Computed values

Crystal; Symmetry; Functional; Remark; Computed smallest valence-to-conduction band separation at the same k-point [eV]
K2PdSe10; Pbam; HSEsol; -; 1.63
Ba3Er2P4S16; Pbcn; HSE06; 4f levels left out; 3.49
K2Sn2S5; C2/c; r2SCANh; -; 2.71
pyrochlore Y2Ti2O7; Fd-3m; vdW-DF3-opt2; -; 2.85